Computed values

Nb2AlC MAX phase (P63/mmc), ε = +3.6% along [11-20], all other strain components zero | DFT-PBEsol | calculated electronic band gap: 0.00 eV; vs expt.: unstrained Nb2AlC (MAX phase, P63/mmc): band gap = 0 eV (a metal, no gap)
Hg2Cd3SSe4 (R3m) | Stillinger-Weber (force field) | Voigt–Reuss–Hill shear modulus: 26.93 GPa | Young's modulus (Voigt–Reuss–Hill average): 69.52 GPa | C11: 95.03 GPa | C12: 37.65 GPa | C13: 34.10 GPa | C33: 96.78 GPa
Be2CuScTe4 (I-42m), with the lattice vectors of Be2CuGaTe4 | DFT-r2SCAN | calculated minimum direct energy gap: 1.557 eV
YScTl2S4 (P2/m) | DFT-r2SCAN | isotropic aggregate VS: 2.326 km s⁻¹ | elastic-constant Debye temperature TD: 263.9 K
MnIr4Al5 (P4/mmm) | DFT-PBEsol | cell volume per atom: 13.1 Å³ per atom
Lu3YO6 (R-3) | DFT-r2SCAN | theoretical density: 8.235 g/cc | mean NN distance: 2.193 Å | length of lattice vector a: 9.439 Å | unit-cell parameter c: 11.13 Å | mean distance between the yttrium site and the 6 closest atoms: 2.238 Å
HfZr5GaSb2 (Amm2), under biaxial strain of -3% in the (001) plane | DFT-r2SCAN | maximum first-shell Hf–neighbour separation r_max: 3.374 Å | strain perpendicular to the (001) plane: 2.479 %
Ru7Rh2Ni (P3m1), under biaxial strain of -4.5% in the (0001) plane | WC | calculated electronic band gap: 0.00 eV